Simulation summary

formula; system; method; remark; Lu 4d XPS chemical shift vs. Lu on the Hf site (q = -1) [eV]; initial-state contribution to the Lu 4d core-level shift relative to substitutional Lu on the Hf site in charge state -1 [eV]; final-state screening term in ΔEB(Lu 4d) relative to Lu_Hf(q = -1) [eV]
monoclinic HfO2; complex of a Lu-for-Hf substitution and the Cu interstitial, charge +2, atom: Lu with 7 O at 2.14 to 2.31 Å, part of the defect; r2SCAN ΔSCF; such values missed their lab check, which had only other elements; 0.84; 0.86; -0.02